DFT results

| Compound | Space group | Case | Theory | Formation energy from the elements [eV atom⁻¹] |
|---|---|---|---|---|
| Mo2Se3Te | P3m1 | P3m1 order with 15% unlike pairs | PBE+D3(BJ) | -0.6 |
| orthorhombic Zr2CN | #69 | - | PET-OMat-S (machine-learned potential) | -1.4 |